According to rev-vdW-DF2, a 4-atom Co nanocluster on a bare rutile TiO2(110) support (lowest-energy structure found, unreacted with the surface) (remark: the same calculation in r2SCAN+rVV10 missed its lab check; an atom lies within the surface; includes the cost of raising sunken adatoms to the surface; includes a change of depth between the clusters; another search's cluster is lower in this method; depends on the slab's thickness) has an energy to detach one atom as an isolated adatom of 0.76 eV.
At the ωB97M-V/SMD//B3LYP-D4 level, the reaction of HBr with Cd(OH)(H2O)2–SeH (model compound for CdSe) that cleaves the Cd–Se linkage in aqueous solution (1 M pre-complexed etchant, +3 explicit H2O, new metal-ligand bond forms first) (remark: this method missed its lab check; includes the metal's uptake of water; the metal may hold too few waters) shows an electronic energy of the reactant complex relative to the separated reactants of -148.3 kJ/mol, an electronic energy of the first transition state relative to the separated reactants (Cd-Br forms) of -137.1 kJ/mol, an electronic energy of the intermediate relative to the separated reactants (with the bond whole and a new group other than water on the metal) of -169.4 kJ/mol, an electronic energy of the second transition state relative to the separated reactants (Cd-Se breaks) of -115.3 kJ/mol and an electronic energy of the product complex relative to the separated reactants of -118.0 kJ/mol.
At the HSE06 hybrid DFT level, a hydrogen atom occupying a selenium lattice site in tetragonal ordered Mg0.5Zn0.5Se (P-4m2, tetragonal) (ordered alloy) (remark: the host's gap may be too narrow; this method missed its lab check) shows a transition level above valence band (+1/-1) of 2.51 eV and a transition level below conduction band (+1/-1) of 0.43 eV.
At the PBE0-D3(BJ)/SMD//B3LYP-D4 level, the aqueous cleavage of the Y-O bond of Y(OH)2(H2O)-OSi(OH)3 (a cluster model of a silicate of Y) by H2O2 (keeping its O-O bond) (3 further explicit waters, etchant at 1 mol/L, a path on which the metal first binds the new group) (remark: this method missed its lab check; the metal has fewer neighbors than in many solids, so may react far more easily than its film; the metal may hold too few waters; ωB97M-V's barriers on metals are below measured ones; forms with a further bridge, which can be much lower, were left out) shows a Gibbs energy barrier at 25 °C (largest rise from the reactants or any minimum reached first) of 35.0 kJ/mol and a log10 of the Eyring rate per bond in s⁻¹ (25 °C, 1 mol/L of etchant) of 6.7.
At the TASK level, Ga replacing Si near the interface of Si3N4 on the polar Al0.25Ga0.75N surfaces (2.8 Å into the amorphous Si3N4 from interface 2, the N face, (000-1), of Al0.25Ga0.75N against Si3N4, at a site bonded to 4 N) (remark: one site in one model; a metastable level in HSE06; not converged with the cell's size; the same calculation in HSE06 missed its lab check) shows a transition level above valence band of Al0.25Ga0.75N (0/-1) of 1.09 eV.
At the r²SCAN+rVV10 level, the band of the symmetric Hf-O stretch of O bonded to two Hf (mixed with the symmetric Hf-O stretch of OH bonded to two Hf; one mode per cell) at the reacting site after the step Hf-O-H* + HfCl4 → Hf-O-HfCl3* + HCl (earlier: HfCl4 binds at O-H and loses Cl as HCl, then H2O replaces the grafted group's Cl with OH, releasing HCl (three times)) on (101) surface of α-cristobalite SiO2 with 4.9 Q³ silanols/nm² (cell area 1.6 nm²) (remark: the product may have lower forms) shows a mean length of the stretching bonds of 1.956 Å and a Cartesian force constant between the bond's two atoms (along the bond) of 17.5 eV/Å².
At the DFT (PBEsol) level, Be-Hf co-doped wurtzite GaN with 8.33% Be and 8.33% Hf on the cation sites (fully relaxed, single Ga40Be4Hf4N48 SQS) (remark: not checked against measurements) shows a static permittivity perpendicular to c (at fixed strain) of 10.72 and a static permittivity along c (at fixed strain) of 12.55.
According to r2SCAN meta-GGA, Ge (P63/mmc) (hexagonal-diamond structure, in tension along [0001], other stresses relaxed) has a transverse strain (along [2-1-10], at 15% tensile strain) of -1.0 %, a transverse strain (along [2-1-10], at 17.5% tensile strain) of -1.1 %, a transverse strain (along [2-1-10], at 20% tensile strain) of -1.2 % and a transverse strain (along [2-1-10], at 22.5% tensile strain) of -1.2 %.
According to r²SCAN+rVV10, the etch step (*Si)(*SiH)2Si• + IF5(g) → (*Si)(*SiH)2SiF + IF4(g) (the dangling bond taking F from IF5) on hydrogen-terminated silicon (110) with one Si-H bond per top-layer atom (1.25 nm² surface cell) has a length of the new Si-F bond in the product of 1.62 Å.
At the harmonic transition-state theory on optB88-vdW//rev-vdW-DF2 level, the reaction IrCl(CO)3* → Ir(CO)3* + Cl* on Ir(111) precovered with 15.5 Zn per nm² (1.03 nm² cell) (remark: the same calculation in rev-vdW-DF2 missed its lab check on clean surfaces' barriers; DFT didn't follow the whole path; may be too fast, as any rise to the separated fragments isn't counted) shows a log10 of the reaction probability per collision from the gas (300 °C) of 0.0.
According to r²SCAN+rVV10 on r²SCAN geometries, Ru interstitial in a-La2O3 (defect charge +2, ensemble average over cells) (remark: not checked against measurements; a learned potential made the glass; a lower path may be missing; may be too low, as a lower state was found; a saddle is unconfirmed; the glass settles at the lowest site, which raises the barrier) has a barrier to migrate 10 Å from its lowest site of 4.22 eV.
At the harmonic transition-state theory on RPBE//rev-vdW-DF2 level, the elementary step Si3H8* → SiH3SiHSiH3* + H* on NiSi(111) (Ni/Si termination, Cl precoverage 6.9 nm⁻²) (surface cell area 1.16 nm²) (remark: the layer rearranges into a higher form than its reference, and a lower one may exist; no saddle was found on the path) shows a log10 of the backward rate constant in s⁻¹ (300 °C, per site at unit coverages) of 5.9.
At the DD-PBE0 level, one H atom captured in an O vacancy in a-InSiZnO_x (In:Si:Zn = 3:1:2) (per-site values, averaged) (remark: a learned potential made the glass; not checked against measurements; some of its traps are shallow in r2SCAN, and may ionise in a larger cell; at some sites another trap is over 1 eV lower) shows a transition level below conduction band (+1/-1) of -0.19 eV and a transition level below conduction band (+1/-1, after any downhill hop at each charge) of -0.36 eV.
According to PBEsol+SOC + Landauer transport, the Σ5 (001) twist grain boundary in CsCl-type IrAl (remark: the same calculation in r2SCAN missed its lab check on pure metals' clean boundaries; a lower structure may exist) has a specific resistance of 9.81 fΩ m², a mean electron reflection probability of 75.9 % and a Landauer conductance per area of 0.07741 ×10¹⁵ S/m².
According to r2SCAN meta-GGA, a Zn atom (bonded to 5 O; 3.45 Å from the defect) at an O vacancy (charge 0; the missing O was bonded to 2 In and 2 Zn; nearest metals Zn at 1.5 Å, In at 1.9 Å, In at 2.0 Å, Zn at 2.9 Å and Zn at 3.5 Å) in amorphous indium gallium zinc oxide with an atomic ratio of In:Ga:Zn = 5:1:3 (remark: such values missed their lab check; a learned potential made the glass; the structure isn't a minimum in HSE06) has a quadrupole coupling C_Q of ⁶⁷Zn of -11.8 MHz and a field-gradient asymmetry η of 0.46.
According to B3LYP-D4/C-PCM, the intermediate in the aqueous cleavage of the Si-O bond of Si(CH2CH2CF3)(OH)2-OSiH3 (a cluster model of a low-k film or a silane's monolayer) by acid hydrolysis with H3O⁺ (3 further explicit waters, etchant at 1 mol/L, associative path; at this point: adduct) has a Si-O distance (bond to the leaving group) of 1.965 Å.
At the HSE06 on r²SCAN+rVV10 geometries level, monoclinic (P21/c) HfO2 with Sr on 3.12% of the cation sites and W on 3.12% of the cation sites (stress-free, one quasi-random Hf30SrWO64 cell) (remark: not checked against measurements) shows an energy relative to the polar Pca21 phase of -57.1 meV per formula unit.
According to RPBE on r²SCAN+rVV10 geometries, the Ru/o-ZrO2/Ru stack in short circuit ((111)-oriented Pca2_1 film, (0001)-oriented metal) (6 cation planes thick, hcp Ru strained to fit the film, abrupt single-domain model, polarization counted from cubic fluorite, with 1 O added for each outermost cation at its top interface, polarized toward the top interface) (remark: not checked against measurements) has an out-of-plane electric field in the film (negative if it opposes the polarization) of 3.0 MV/cm.
According to G0W0@ωB97X-D3(BJ)//ωB97X-D3(BJ), gaseous Pd(allyl)F (name: (allyl)fluoropalladium) (remark: not checked against measurements) has a binding energy of occupied level 7 (counted from the highest, with levels of like energy grouped) of 12.1 eV, a binding energy of occupied level 8 (counted from the highest, with levels of like energy grouped) of 12.5 eV, a binding energy of occupied level 9 (counted from the highest, with levels of like energy grouped) of 13.3 eV, a binding energy of occupied level 10 (counted from the highest, with levels of like energy grouped) of 14.6 eV, a binding energy of occupied level 11 (counted from the highest, with levels of like energy grouped) of 15.2 eV and a binding energy of occupied level 12 (counted from the highest, with levels of like energy grouped) of 16.1 eV.
According to PBEsol ΔSCF on r²SCAN+rVV10 geometries, an N atom (in a molecule with no bond to the surface; bonded to 2 C and Si; one of 2 alike) of intact adsorbed SiMe2(NMe2)2 on amorphous Si3N4 with 4.3 NH2 and 4.3 NH per nm² (coverage 0.86 per nm²) (remark: its lab check passed, but had no case like this; one small patch, and a learned potential made the glass; the surface is metastable, as it has a lower form) has a core-level N 1s binding energy (from the vacuum level of the adsorbate-free surface, calibrated to one measured line) of 403.15 eV and a core-level N 1s binding-energy shift (relative to the substrate's own line) of 1.99 eV.
At the TASK level, V_O defect in the interface region of a-HfO2 on a-In2O3 (distance to interface 1 = 4.1 Å, in a-HfO2, Hf coordination number 4) (remark: one site in one model; one charge is only metastable; the defect moves or rebonds away from this site; a lower structure may be missing; the same calculation in HSE06 missed its lab check) shows a transition level above valence band of amorphous In2O3 (+2/0) of 3.64 eV.
At the transition-state theory with Eckart tunneling on ωB97M-V//ωB97X-D3(BJ) level, the bimolecular gas-phase abstraction step CH3 + CrO2Cl2 → CH3Cl + CrO2Cl (remark: not checked against measurements) shows a log10 of the rate constant in cm³ molecule⁻¹ s⁻¹ (100 °C, high-pressure limit) of -13.1, a log10 of the rate constant in cm³ molecule⁻¹ s⁻¹ (200 °C, high-pressure limit) of -12.9, a log10 of the rate constant in cm³ molecule⁻¹ s⁻¹ (300 °C, high-pressure limit) of -12.7 and a log10 of the rate constant in cm³ molecule⁻¹ s⁻¹ (400 °C, high-pressure limit) of -12.6.
At the rev-vdW-DF2 level, SiH3N(CH3)2 adsorbed on Si-terminated PtSi(011) (axes b < a < c) precovered with 3.8 PF3 per nm² (surface cell area 1.58 nm²) (remark: the layer rearranges into a lower form than its reference) shows a net Bader charge on the adsorbate of 0.06 e, a work function change on adsorption of -0.63 eV and a highest harmonic wavenumber of the adsorbate of 3100 cm-1.
According to r²SCAN+rVV10, a single adatom of Co on Al(111) with one quarter of its top-layer sites taken by Ag (remark: not checked against measurements; a lower site may have been missed; the adatom is metastable, as it's lower once it enters or rearranges the surface; functionals disagree on its spin; the added element's arrangement is assumed) has a hopping diffusion barrier in the easiest direction of 0.359 eV and a barrier for exchange with a surface atom of 0.642 eV.
At the r2SCAN meta-GGA level, interstitial O near the interface of GeO2 on Ge(001) (3.8 Å into the Ge from interface 1, bonded to 2 Ge at charge 0, Fermi level at the VBM of Ge, against O2 molecules) (remark: one site in one model; not converged with the cell's size; not checked against measurements) shows a formation energy (charge 0) of -1.83 eV.
According to r²SCAN+rVV10, a C atom (in C9H24HfN3; bonded to 3 H and N; one of 3 alike) of the adsorbed product of the step O-H* + Hf(NEtMe)4 → O-Hf(NEtMe)3* + HNEtMe on hydroxylated hexagonal La2O3(0001) (10.0 OH/nm²) (adsorption density 0.83 nm⁻²) (remark: one of several forms of this termination; the surface is metastable, as it has a lower form; the product may have lower forms) has a shortest bond length C-H of 1.09 Å, a longest bond length C-H of 1.10 Å, a bond length C-N of 1.45 Å and a height above the adsorbate-free surface's top heavy atom of 2.6 Å.
According to PBEsol on rescaled r²SCAN geometries, an interstitial helium atom in tetragonal Ta (P42/mnm, tetragonal) (competing low-energy geometry, He–Ta coordination number 4, d(He–nearest ideal Ta site) = 1.88 Å) (remark: not checked against measurements) has a relative energy (above r2SCAN's most stable site, which has He next to 4 Ta; without zero-point energy) of 0.23 eV.
At the RPBE at r²SCAN's lattice level, a hafnium–boron defect pair (Hf_Al–B_Al) in AlN (charge +1, C1 symmetry, local vibrational mode: the highest of 2, mainly a stretch of N-B, in a phonon gap) (remark: its lab check passed, but had no case like this) shows a harmonic wavenumber of 620 cm-1.
At the r2SCAN meta-GGA level, a regular N atom (as a self-trapping site) near the interface of SiO2 on Si3N4 (3.1 Å into the amorphous Si3N4 from interface 1, at a site bonded to 3 Si, Fermi level at the VBM of amorphous Si3N4) (remark: one site in one model; not checked against measurements) shows a formation energy from the neutral site as built (charge 0) of 0.00 eV, a formation energy from the neutral site as built (charge -1) of 2.61 eV and a formation energy from the neutral site as built (charge -2) of 5.89 eV.
According to DFT (PBEsol), the Sb_3 cluster on the clean wurtzite ZnO(10-10) surface (lowest-energy structure found, unreacted with the surface) (remark: the same calculation in r2SCAN+rVV10 missed its lab check) has a binding energy per atom against isolated adatoms (positive if bound) of 0.97 eV, an energy to detach one atom as an isolated adatom of 1.03 eV and a binding energy per atom against free atoms (positive if bound) of 2.82 eV.
At the PBEsol with spin-orbit coupling level, an α-In2Se3-type monolayer of Ga2S2Se (S-Ga-S-Ga-Se from the bottom) (the polar form is the one with its fourfold metal below, in the reversed form with its fourfold metal above, on the polar form's lattice) (remark: not checked against measurements) shows a valence band maximum relative to the vacuum above (at 0.32 of the way from Γ to M) of -5.247 eV and a conduction band minimum relative to the vacuum above (at 0.92 of the way from Γ to M) of -3.378 eV.
According to r²SCAN+rVV10//rev-vdW-DF2, the dissociation of adsorbed cyclo[CH(SiI)CHCHCHCH] into adsorbed Cp and SiI on the Si-terminated HfSi(210) surface (lattice parameters b < c < a) (remark: not checked against measurements) has a reaction energy (each species adsorbed separately) of -0.19 eV.